At the DFT-PBEsol level, CsRbSn2F6 in Amm2, #38 (remark: doubtful) shows a CBM effective mass of 0.77 m0.
At the MVS level, FrCsAg2Te2 in P-3m1, #164 shows a CBM effective mass of 0.19 m0.
According to OFR2, Cs3RbAu2P2 in Pm has a CBM effective mass of 0.39 m0.
At the DFT (r2SCAN) level, K3SbTe4 in I-43m, #217 shows a CBM effective mass of 0.45 m0.